Calculations on H_i in a-In-W-Zn-O (In:W:Zn = 3:1:2) with HSE (remark: a learned potential made the glass; not checked against measurements; the RPA puts such levels lower in energy; single trapped electrons weren't searched, and may be lower in hybrids) yield a sample-to-sample standard deviation of the transition level ε(+1/-1) between the lowest-energy sites of the respective charge states, with only the hydride counted at q = -1 of 0.15 eV and a standard deviation across samples of the thermodynamic (+1/-1) transition level, each charge state at its most stable site of 0.27 eV.